First-principles data

r2SCAN+rVV10 run on BiLaO₃ (space group R3c), under 5 GPa pressure finished: bulk modulus = 106 GPa
DFT (PBE) run on platinum finished: bulk modulus = 252 GPa [experimental value: bulk modulus = 278.3 GPa (fcc)]